compound & system & method & remark & result \\
\hline
alpha-quartz silicon(IV) oxide & sulfur–sulfur defect pair (SO–SO), charge 0, atom: Si with 3 O at 1.61 to 1.62 Å and 1 S at 2.09 Å, 2.1 Å from the defect & DFT-r2SCAN & - & QTAIM atomic charge of Si in the ground state 3.12 e; change in Si Bader charge relative to the perfect crystal -0.11 e \\
bare a-InGaZnO4 surface & C atom (in C2H5; bonded to 2 H and C, and to In of the surface) of reacted InEt3 (split into C4H10In (on O) and C2H5 (on In)), at a coverage of 0.86/nm² & r2SCAN+rVV10 & one small patch, and a learned potential made the glass; other products may be lower & carbon–hydrogen bond length 1.09 Å; C–C bond length 1.53 Å; C–In bond length to the surface 2.18 Å; height h above the top non-H atom of the adsorbate-free slab 0.8 Å \\